r2SCAN-D4//ωB97X-D3(BJ) run on gas-phase dissociation SiEt(NMe2) → Si(NMe2) + C2H5 (remark: not checked against measurements) finished: bond strength (BDE, 0 K) = 2.58 eV
CCSD(T)//ωB97X-D3(BJ) run on dissociation of MoO₂FCl into MoO₂F and Cl in the gas phase (remark: not checked against measurements; some of this molecule's thresholds have a large triples correction) finished: bond strength (BDE, 0 K) = 4.23 eV
B2GP-PLYP-D3(BJ)//ωB97X-D3(BJ) run on the gas-phase dissociation Rh(hfac)(CO) → Rh(hfac) + CO, hfac: hexafluoroacetylacetonato (remark: not checked against measurements; a ground state's spin is unsure) finished: bond strength (BDE, 0 K) = 2.24 eV
ωB97M-V//ωB97X-D3(BJ) run on dissociation of SiBr₄ into SiBr₃ and Br in the gas phase (remark: not checked against measurements) finished: bond strength (BDE, 0 K) = 3.75 eV
r2SCAN-D4//ωB97X-D3(BJ) run on dissociation of BCl₂(PH₃) into BCl(PH₃) and Cl in the gas phase (remark: not checked against measurements; a ground state's spin is unsure; a ligand is only loosely held, with no true bond) finished: bond strength (BDE, 0 K) = 4.74 eV
PBE0-D3(BJ)//ωB97X-D3(BJ) run on dissociation of SiFI₂ into SiFI and I in the gas phase (remark: not checked against measurements) finished: bond strength (BDE, 0 K) = 1.63 eV
PBE0-D3(BJ)//ωB97X-D3(BJ) run on gas-phase dissociation ZrCpCl3 → ZrCpCl2 + Cl (remark: not checked against measurements) finished: bond strength (BDE, 0 K) = 4.68 eV
r2SCAN-D4//ωB97X-D3(BJ) run on the gas-phase dissociation mmp → Me2CO + CH2OMe, parent molecule: 1-methoxy-2-methyl-2-propoxyl radical (remark: not checked against measurements) finished: bond strength (BDE, 0 K) = 0.03 eV
ωB97M-V//ωB97X-D3(BJ) run on gas-phase dissociation GeMe3I → GeMe3 + I (remark: not checked against measurements) finished: bond strength (BDE, 0 K) = 3.12 eV
r2SCAN-D4//ωB97X-D3(BJ) run on gas-phase dissociation SiMe3Br → SiMe3 + Br (remark: not checked against measurements) finished: bond strength (BDE, 0 K) = 4.25 eV
PBE0-D3(BJ)//ωB97X-D3(BJ) run on the gas-phase dissociation MnBr(CO)5 → Mn(CO)5 + Br (remark: not checked against measurements) finished: bond strength (BDE, 0 K) = 2.66 eV
r2SCAN-D4//ωB97X-D3(BJ) run on gas-phase dissociation TaO(OMe)2 → TaO(OMe) + OCH3 (remark: not checked against measurements) finished: bond strength (BDE, 0 K) = 4.98 eV
CCSD(T)//ωB97X-D3(BJ) run on reaction Ru(CO)(N₂)(g) → Ru(N₂)(g) + CO(g) (remark: not checked against measurements) finished: bond strength (BDE, 0 K) = 2.27 eV
r2SCAN-D4//ωB97X-D3(BJ) run on dissociation of TaCl₃Br into TaCl₃ and Br in the gas phase (remark: not checked against measurements; a ground state's spin is unsure) finished: bond strength (BDE, 0 K) = 3.80 eV
ωB97M-V//ωB97X-D3(BJ) run on gas-phase dissociation MoO(acac) → MoO + acac, acac: acetylacetonato (remark: not checked against measurements; a ground state's spin is unsure) finished: bond strength (BDE, 0 K) = 5.10 eV
r2SCAN-D4//ωB97X-D3(BJ) run on dissociation of RuH₂Cl into RuHCl and H in the gas phase (remark: not checked against measurements; a species has a lower, rearranged form; a ground state's spin is unsure) finished: bond strength (BDE, 0 K) = 2.58 eV
PBE0-D3(BJ)//ωB97X-D3(BJ) run on gas-phase dissociation GeF4(PMe3) → GeF4 + PMe3 (remark: not checked against measurements) finished: bond strength (BDE, 0 K) = 0.95 eV
PBE0-D3(BJ)//ωB97X-D3(BJ) run on gas-phase dissociation MoCl4(NEtMe) → MoCl4 + NEtMe (remark: not checked against measurements) finished: bond strength (BDE, 0 K) = 1.76 eV
CCSD(T)//ωB97X-D3(BJ) run on reaction SiH₂(OH)₂(g) → SiH₂(OH)(g) + OH(g) (remark: not checked against measurements) finished: bond strength (BDE, 0 K) = 5.63 eV
B2GP-PLYP-D3(BJ)//ωB97X-D3(BJ) run on reaction TiO(OH)(g) → TiO(g) + OH(g) (remark: not checked against measurements) finished: bond strength (BDE, 0 K) = 4.56 eV
r2SCAN-D4//ωB97X-D3(BJ) run on the gas-phase dissociation Sn(vinyl)2 → Sn(vinyl) + C2H3 (remark: not checked against measurements) finished: bond strength (BDE, 0 K) = 2.59 eV
ωB97M-V//ωB97X-D3(BJ) run on gas-phase dissociation Sb(vinyl)Cl2 → Sb(vinyl)Cl + Cl (remark: not checked against measurements) finished: bond strength (BDE, 0 K) = 3.35 eV
B2GP-PLYP-D3(BJ)//ωB97X-D3(BJ) run on dissociation of SiH₂Cl into SiH₂ and Cl in the gas phase (remark: not checked against measurements) finished: bond strength (BDE, 0 K) = 3.72 eV
ωB97M-V//ωB97X-D3(BJ) run on reaction TaF₂(OH)(g) → TaF₂(g) + OH(g) (remark: not checked against measurements; a ground state's spin is unsure) finished: bond strength (BDE, 0 K) = 5.69 eV